Calculated properties

Task: estimate the RPBE + transition-state theory with r2SCAN vibrations result for Si vacancy in OsSi (Pm-3m) (remark: the same calculation in r2SCAN missed its lab check on diffusion in compounds).
Answer: log10 of the defect diffusion coefficient in cm²/s at 300 °C -18.0

Q: What does r2SCAN + transition-state theory with r2SCAN vibrations give for the Ni vacancy on Ni/Si-terminated δ-Ni2Si(001) (most stable termination, unreconstructed) (remark: this method missed its lab check on pure metals' adatoms; a lower path may exist; a lower form of the defect may exist; this ideal face wouldn't be stable in equilibrium)?
A: The log10 of the defect diffusivity perpendicular to [010] in cm²/s at 300 °C is -14.9, the base-10 logarithm of the surface mass-transport coefficient δD in cm³ s⁻¹ across [010] at 100 °C, stoichiometric material is -37.8, the base-10 logarithm of the surface mass-transport coefficient δD in cm³ s⁻¹ across [010] at 300 °C, stoichiometric material is -27.4 and the base-10 logarithm of the surface mass-transport coefficient δD in cm³ s⁻¹ across [010] at 400 °C, stoichiometric material is -24.5.

Q: What does PBEsol + transition-state theory with r2SCAN vibrations give for Ir self-adatom on fcc Ir(100) (without surface reconstruction) (remark: the same calculation in r2SCAN missed its lab check)?
A: The log10 of the defect diffusion coefficient in cm²/s at 300 °C is -9.0, the log10[δ_s D_s (cm³/s)] at T = 100 °C is -32.2, the log10[δ_s D_s (cm³/s)] at T = 300 °C is -24.3 and the log10[δ_s D_s (cm³/s)] at T = 400 °C is -22.2.

Task: estimate the RPBE + transition-state theory with r2SCAN vibrations result for Moᵢ in tetragonal pentamolybdenum trisilicide (#140) (remark: the same calculation in r2SCAN missed its lab check on diffusion in compounds; its lowest form is Mo on Si's site plus Si interstitial).
Answer: log₁₀ of the defect's own diffusivity parallel to c (cm²/s, not multiplied by defect concentration) at 300 °C -13.7